compound & system & functional & remark & result \\
\hline
interstitial Ta in amorphous Ru$_{46}$W$_{28}$N$_{26}$ & relaxed from the largest voids, mean over sites & r2SCAN meta-GGA & this method missed its lab check; a learned potential made the glass; some hops end in hardly any well; the glass settled further at some sites; single hops understate the barrier to diffusion & min E$_m$ (single hop) 1.41 eV; E$_{sol}$ at the saddle point of the easiest hop, referenced to bulk Ta 0.46 eV \\
(111) face of bare aluminum & ordered monolayer of the thiol C18H38S (R-SH → RS* + ½ H2, R = octadecyl), 4.84 molecules per nm², 1 per cell & optB88-vdW on rev-vdW-DF2 geometries & this kind of calculation missed its lab check; such changes were mostly too negative; noisy by about 0.05 eV; a thicker slab binds a little more weakly & work-function modification Δϕ due to the coating -0.78 eV \\